Computed values

BaSr₃Ga₄In₄ in #6 was studied in DFT (PBEsol), where its bulk modulus equals 42 GPa.
Within SevenNet-l3i5 (machine-learned potential), Al2GeS in I-42d is found to have a bulk modulus of 65 GPa.
WPd₄ in #139 was studied in DFT (PBEsol), where its bulk modulus equals 224 GPa.
Within HSE06 hybrid DFT, Tl₂LiIrCl₆ in #87 is found to have a bulk modulus of 25 GPa.